[PET-OMat-S (machine-learned potential)] Ti₃Rh₆Fe₂Co (C2/m, #12): E_form = -0.49 eV atom⁻¹
[MACE-MPA-0 (machine-learned potential)] Y₂Au₃Si (Pmm2, #25): E_form = -0.79 eV atom⁻¹
[PBEsol] BaCe₄Y₄ (I4/mmm, #139): E_form = 0.20 eV atom⁻¹
[PET-OMat-S (machine-learned potential)] Rh₇Cd (Fm-3m, #225): E_form = 0.06 eV atom⁻¹